Formula & Case & Method & Remark & Base-10 logarithm of the per-bond Eyring rate in s⁻¹ at 80 °C and an etchant concentration of 1 mol L⁻¹ \\
\hline
aqueous WO$_2$(OH)-OWO$_2$OH + Cl⁻ reaction (W–O cleavage, WO$_3$ cluster model) & 3 additional explicit water molecules, 1 M etchant, pathway in which the metal first binds the incoming group & ωB97M-V/C-PCM//B3LYP-D4 & this method missed its lab check; the change with temperature is unreliable; rough, as its top isn't a saddle; the metal has fewer neighbors than in many solids, so may react far more easily than its film; the metal may hold too few waters; ωB97M-V's barriers on metals are below measured ones; forms with a further bridge, which can be much lower, were left out & 4.5 \\